Simulation summary

MoO2Cl2 adsorbed on Cl-terminated monoclinic HfO2(-111) (2.3 terminal and 6.9 bridging Cl nm⁻²) (surface cell area 1.31 nm², p = 10 Pa) was studied in transition-state theory on HSE06-D3(BJ)//r2SCAN+rVV10 (remark: not checked against measurements; includes the strain of a crowded layer), where its log10 of the equilibrium fractional coverage by the intact molecule at 250 °C, ignoring reactions equals -7.0.